When a (11-20)-oriented ScNbC<sub>2</sub> surface (P6<sub>3</sub>/mmc) (8.0 Å film) is calculated with DFT (r2SCAN), the surface formation energy is 2.81 J m⁻².